Computed values

crystal & case & method & remark & result \\
\hline
MoO$_{2}$Cl$_{2}$* + BH$_{2}$* → MoO$_{2}$Cl* + BH$_{2}$Cl* on Mo(321) & - & optB88-vdW//rev-vdW-DF2 & the same calculation in rev-vdW-DF2 missed its lab check; only an estimate, as no saddle converged; further bonds break past the saddle & activation energy relative to the separately adsorbed reactants 1.53 eV \\
reaction Ru(EtCp)2* + O* → Ru(cyclo[C(CH2CH3)CCHCHCH])(EtCp)* + OH* on Ru(10-15) & - & RPBE//rev-vdW-DF2 & - & activation energy relative to the separately adsorbed reactants 1.22 eV \\
HF* + O* → OH* + F* on Rh(211) & - & rev-vdW-DF2 & this method missed its lab check; a lower minimum lies just before the saddle; the top lies below the separated reactants or products & activation energy relative to the separately adsorbed reactants -0.09 eV \\
the reaction BH3* + F* → BH2* + HF* on Ir(111) precovered with 7.8 F per nm² & 1.03 nm² cell & RPBE//rev-vdW-DF2 & - & activation energy relative to the separately adsorbed reactants 0.63 eV; ΔE$_{a}$,app (covered − clean), with gas-phase reference states 0.25 eV \\
TiCl$_{4}$* + AlI$_{2}$* ⟶ AlClI$_{2}$* + TiCl$_{3}$* step at the Al-terminated γ-TiAl (110) slab & - & optB88-vdW//rev-vdW-DF2 & the same calculation in rev-vdW-DF2 missed its lab check; further bonds break past the saddle & activation energy relative to the separately adsorbed reactants 0.45 eV \\
step WCl$_{5}$* + Si* → WCl$_{4}$* + SiCl* on the Si-terminated (112) facet of the tetragonal phase of WSi$_{2}$ & - & optB88-vdW//rev-vdW-DF2 & the same calculation in rev-vdW-DF2 missed its lab check; a lower path, on which other bonds change too, may exist; a reactant or product has no intact minimum & activation energy relative to the separately adsorbed reactants 0.99 eV \\